- cadmium mercury telluride CdHg₂Te₃ (space group P3m1), (112̄0) slab, 4.6 Å film: DFT (PBEsol) surface formation energy 0.2 J/m2
- bismuth telluride (space group R3̄m): DFT-LDA calculated electronic band gap 0.2 eV [lab value: band gap 0.13 eV (trigonal)]